Calculated properties

Calculations on the (10-11) surface of A-type Y2O3 (P-3m1) (16.6 Å film) with PBEsol yield an E_vac − E_VBM of 1.92 eV.
With PBEsol, we obtain for a Sn-on-Ga substitution (Sn_Ga) in Zr2GaSb3 (P-4m2) (1 in every 4 substituted) a substitution energy of 0.35 eV.